r2SCAN predicts that Ca2SnSe3 (P-3m1) has a cell volume per atom of 26.8 Å³ per atom.
PBEsol predicts that trigonal Mg2ZnAs2 (P3m1) (remark: doubtful: two programs disagree under PBEsol) has a lattice thermal conductivity in the c direction at room temperature of 1.490 W m-1 K-1.